amorphous InGaO_x (In/Ga = 2/1), O atom (bonded to 4 In at 2.08 to 2.22 Å), pristine, quenched model 6 | HSE06 on r²SCAN geometries (remark: such values missed their lab check; a learned potential made the glass; the sign means little, as η is near 1) | electric quadrupole coupling constant C_Q of the O-17 nucleus -1.89 MHz
amorphous GaZnO_x (Ga/Zn = 1/2), O atom (bonded to 1 Ga and 3 Zn; to 1 Ga and 2 Zn without the defect; 3.42 Å from the defect) at an O vacancy (charge +2; the missing O was bonded to 1 Ga and 2 Zn; nearest metals Zn at 1.7 Å, Ga at 2.6 Å, Zn at 3.1 Å, Zn at 3.2 Å and Ga at 3.3 Å) | HSE06 on r²SCAN geometries (remark: such values missed their lab check; a learned potential made the glass; the sign means little, as η is near 1) | electric quadrupole coupling constant C_Q of the O-17 nucleus -3.52 MHz
amorphous InZnO_x (In/Zn = 1/1), O atom (bonded to 3 In and 1 Zn; 2.75 Å from the defect) at interstitial H (charge +1; as a hydroxyl; nearest metals In at 2.6 Å, In at 2.7 Å, In at 2.8 Å, Zn at 3.0 Å and In at 3.1 Å) | LAK on r²SCAN geometries (remark: such values missed their lab check; a learned potential made the glass) | electric quadrupole coupling constant C_Q of the O-17 nucleus -3.05 MHz
amorphous oxide with a metal composition of In:Ga:Zn = 1:4:1, O atom (bonded to 1 In and 2 Ga at 1.85 to 2.04 Å), pristine, quenched model 7 | HSE06 on r²SCAN geometries (remark: such values missed their lab check; a learned potential made the glass) | electric quadrupole coupling constant C_Q of the O-17 nucleus 5.67 MHz
amorphous InGaO_x (In/Ga = 1/5), O atom (bonded to 1 In and 2 Ga; 3.69 Å from the defect) at an O vacancy (charge +2; the missing O was bonded to 1 In and 2 Ga; nearest metals Ga at 2.1 Å, In at 2.3 Å, Ga at 3.1 Å, Ga at 3.5 Å and In at 3.6 Å) | HSE06 on r²SCAN geometries (remark: such values missed their lab check; a learned potential made the glass) | electric quadrupole coupling constant C_Q of the O-17 nucleus 6.34 MHz
low-density amorphous structure of InGaZnO4 at 5.53 grams per cubic centimetre, O atom (bonded to 1 Ga and 2 Zn; 3.21 Å from the defect) (the higher in coupling of 2 such) at two interstitial H from a split H2 (charge 0; as one H on metal and a hydroxyl; the metals nearest to either H are Zn at 1.7 Å, Zn at 1.7 Å, Zn at 2.3 Å, Ga at 2.4 Å and Ga at 2.6 Å) | HSE06 on r²SCAN geometries (remark: such values missed their lab check; a learned potential made the glass) | electric quadrupole coupling constant C_Q of the O-17 nucleus 5.82 MHz
amorphous InGaO_x (In/Ga = 3/1), O atom (bonded to 3 In; 3.38 Å from the defect) at an O vacancy holding two H (charge +2; as one H on metal and a hydroxyl; the missing O was bonded to 2 In and 2 Ga; nearest metals Ga at 1.8 Å, In at 2.4 Å, Ga at 2.4 Å, In at 2.4 Å and Ga at 3.4 Å) | r²SCAN (remark: such values missed their lab check; a learned potential made the glass) | electric quadrupole coupling constant C_Q of the O-17 nucleus 4.77 MHz | EFG tensor asymmetry 0.44
amorphous InZnO_x (In/Zn = 1/3), O atom (bonded to 1 In and 3 Zn at 1.95 to 2.14 Å), pristine, quenched model 7 | HSE06 on r²SCAN geometries (remark: such values missed their lab check; a learned potential made the glass) | electric quadrupole coupling constant C_Q of the O-17 nucleus 1.81 MHz
amorphous In-Zn oxide (In:Zn = 5:1), O atom (bonded to 3 In; 3.40 Å from the defect) at an O vacancy with one H 2.8 Å away (charge -1; as H on metal; the missing O was bonded to 2 In and 1 Zn; the metals nearest to the vacant site are In at 1.8 Å, Zn at 1.9 Å, In at 2.5 Å, Zn at 2.7 Å and In at 3.6 Å) | HSE06 on r²SCAN geometries (remark: such values missed their lab check; a learned potential made the glass; it may ionize in a larger cell; metals trap two of the electrons, and in HSE06 such forms are almost never as stable as charge +1; the sign means little, as η is near 1) | electric quadrupole coupling constant C_Q of the O-17 nucleus 3.38 MHz
amorphous Ga-Zn oxide (Ga:Zn = 5:1), O atom (bonded to 2 Ga; 3.34 Å from the defect) at interstitial H (charge +1; as a hydroxyl; nearest metals Ga at 2.3 Å, Zn at 2.4 Å, Zn at 2.8 Å, Ga at 3.0 Å and Ga at 3.3 Å) | HSE06 on r²SCAN geometries (remark: such values missed their lab check; a learned potential made the glass) | electric quadrupole coupling constant C_Q of the O-17 nucleus 5.37 MHz
amorphous InZnO_x (In/Zn = 1/2), O atom (bonded to 1 In and 2 Zn; to 2 In and 2 Zn without the defect; 2.56 Å from the defect) at an O vacancy with two H 4.1 and 4.2 Å away (charge 0; as two H on metals; the missing O was bonded to 4 In; the metals nearest to the vacant site are In at 2.3 Å, In at 2.6 Å, In at 2.6 Å, In at 2.8 Å and Zn at 3.0 Å) | HSE06 on r²SCAN geometries (remark: such values missed their lab check; a learned potential made the glass) | electric quadrupole coupling constant C_Q of the O-17 nucleus 4.66 MHz
amorphous InZnO_x (In/Zn = 1/5), O atom (bonded to 4 Zn; 3.22 Å from the defect) at interstitial H (charge +1; as a hydroxyl; nearest metals In at 2.5 Å, Zn at 2.5 Å, Zn at 2.6 Å, Zn at 2.8 Å and Zn at 2.8 Å) | LAK on r²SCAN geometries (remark: such values missed their lab check; a learned potential made the glass; includes a lasting rearrangement of the glass) | electric quadrupole coupling constant C_Q of the O-17 nucleus -0.98 MHz
amorphous InGaO_x (In/Ga = 1/2), O atom (bonded to 3 Ga; to 1 In and 3 Ga without the defect; 2.37 Å from the defect) at an O vacancy holding two H (charge +2; as one H on metal and a hydroxyl; the missing O was bonded to 3 Ga; nearest metals Ga at 2.0 Å, Ga at 2.1 Å, Ga at 2.3 Å, Ga at 2.8 Å and Ga at 3.1 Å) | LAK on r²SCAN geometries (remark: such values missed their lab check; a learned potential made the glass) | electric quadrupole coupling constant C_Q of the O-17 nucleus 4.69 MHz
amorphous GaZnO_x (Ga/Zn = 1/5), O atom (neighbours Zn at 1.92 Å (which has 5 O), Zn at 1.94 Å (4 O), Ga at 1.95 Å (4 O), Zn at 2.02 Å (4 O); 3.64 Å from the defect) at interstitial H (charge -1; as H on metal; nearest metals Zn at 1.6 Å, Ga at 1.7 Å, Ga at 3.1 Å, Zn at 3.2 Å and Zn at 3.4 Å) | r²SCAN (remark: such values missed their lab check; a learned potential made the glass; usually not the lowest form at this charge) | electric quadrupole coupling constant C_Q of the O-17 nucleus 1.68 MHz | EFG tensor asymmetry 0.60
amorphous In-Ga-Zn oxide (In:Ga:Zn = 4:1:1), O atom (bonded to 2 In and 1 Ga at 1.84 to 2.17 Å) (the higher in coupling of 2 such), defect-free, quenched sample 6 | r²SCAN (remark: such values missed their lab check; a learned potential made the glass) | electric quadrupole coupling constant C_Q of the O-17 nucleus 5.91 MHz | EFG tensor asymmetry 0.31
amorphous oxide with a metal composition of In:Ga:Zn = 2:3:1, O atom (bonded to 3 In and 1 Zn; 2.78 Å from the defect) at an O vacancy (charge +2; the missing O was bonded to 2 In, 1 Ga and 1 Zn; nearest metals In at 2.3 Å, In at 2.6 Å, Zn at 2.7 Å, Ga at 2.7 Å and In at 3.4 Å) | r²SCAN (remark: such values missed their lab check; a learned potential made the glass) | electric quadrupole coupling constant C_Q of the O-17 nucleus -4.57 MHz | EFG tensor asymmetry 0.61
amorphous oxide with a metal composition of In:Ga:Zn = 5:1:3, O atom (bonded to 2 In and 1 Ga at 1.87 to 2.16 Å), pristine, quenched model 6 | HSE06 on r²SCAN geometries (remark: such values missed their lab check; a learned potential made the glass) | electric quadrupole coupling constant C_Q of the O-17 nucleus 5.73 MHz
amorphous oxide with a metal composition of In:Ga:Zn = 5:1:6, O atom (bonded to 1 In, 1 Ga and 2 Zn; 3.38 Å from the defect) at interstitial H (charge -1; as a hydroxyl; nearest metals Zn at 2.3 Å, Zn at 2.4 Å, Zn at 2.5 Å, In at 2.9 Å and Zn at 2.9 Å) | LAK on r²SCAN geometries (remark: such values missed their lab check; a learned potential made the glass; it may ionize in a larger cell; metals trap two of the electrons, and in HSE06 such forms are almost never as stable as charge +1; includes a lasting rearrangement of the glass) | electric quadrupole coupling constant C_Q of the O-17 nucleus -4.04 MHz
amorphous oxide with a metal composition of In:Ga:Zn = 3:1:1, O atom (bonded to 1 In, 1 Ga and 1 Zn; 2.58 Å from the defect) at interstitial H (charge -1; as H on metal; nearest metals In at 1.9 Å, In at 2.0 Å, Zn at 2.7 Å, Ga at 2.9 Å and In at 3.4 Å) | HSE06 on r²SCAN geometries (remark: such values missed their lab check; a learned potential made the glass; usually not the lowest form at this charge) | electric quadrupole coupling constant C_Q of the O-17 nucleus 5.76 MHz
amorphous oxide with a metal composition of In:Ga:Zn = 3:1:2, O atom (bonded to 1 In, 1 Ga and 2 Zn; 2.91 Å from the defect) at an O vacancy (charge +2; the missing O was bonded to 2 In, 1 Ga and 1 Zn; nearest metals In at 2.0 Å, Ga at 2.1 Å, In at 2.6 Å, Zn at 2.8 Å and Zn at 3.2 Å) | HSE06 on r²SCAN geometries (remark: such values missed their lab check; a learned potential made the glass; includes a lasting rearrangement of the glass) | electric quadrupole coupling constant C_Q of the O-17 nucleus 3.73 MHz
amorphous oxide with a metal composition of In:Ga:Zn = 2:1:3, O atom (bonded to 1 In, 2 Ga and 1 Zn; 2.76 Å from the defect) at interstitial H (charge -1; as a hydroxyl; nearest metals Zn at 2.4 Å, Ga at 2.5 Å, Ga at 2.5 Å, Ga at 2.6 Å and Zn at 3.3 Å) | LAK on r²SCAN geometries (remark: such values missed their lab check; a learned potential made the glass; metals trap two of the electrons, and in HSE06 such forms are almost never as stable as charge +1; includes a lasting rearrangement of the glass) | electric quadrupole coupling constant C_Q of the O-17 nucleus -4.02 MHz
amorphous GaZnO_x (Ga/Zn = 2/1), O atom (bonded to 2 Ga and 1 Zn; 3.62 Å from the defect) at an O vacancy (charge +2; the missing O was bonded to 2 Ga and 1 Zn; nearest metals Ga at 2.1 Å, Zn at 2.1 Å, Ga at 2.5 Å, Zn at 2.8 Å and Ga at 3.1 Å) | r²SCAN (remark: such values missed their lab check; a learned potential made the glass; includes a lasting rearrangement of the glass) | electric quadrupole coupling constant C_Q of the O-17 nucleus 5.95 MHz | EFG tensor asymmetry 0.41
amorphous oxide with a metal composition of In:Ga:Zn = 1:1:4, O atom (bonded to 1 In, 1 Ga and 2 Zn; 3.02 Å from the defect) at an O vacancy with one H 2.1 Å away (charge -1; as H on metal; the missing O was bonded to 1 Ga and 2 Zn; the metals nearest to the vacant site are Ga at 1.5 Å, Zn at 1.6 Å, Zn at 1.9 Å, Ga at 3.3 Å and Zn at 3.4 Å) | LAK on r²SCAN geometries (remark: such values missed their lab check; a learned potential made the glass; it may ionize in a larger cell; metals trap two of the electrons, and in HSE06 such forms are almost never as stable as charge +1) | electric quadrupole coupling constant C_Q of the O-17 nucleus -1.84 MHz
amorphous oxide with a metal composition of In:Ga:Zn = 2:1:2, O atom (bonded to 2 In and 2 Zn; 3.44 Å from the defect) at an O vacancy (charge 0; the missing O was bonded to 2 Ga and 1 Zn; nearest metals Ga at 1.3 Å, Zn at 1.9 Å, Ga at 2.7 Å, Zn at 2.8 Å and In at 3.4 Å) | LAK on r²SCAN geometries (remark: such values missed their lab check; a learned potential made the glass; includes a lasting rearrangement of the glass) | electric quadrupole coupling constant C_Q of the O-17 nucleus -2.30 MHz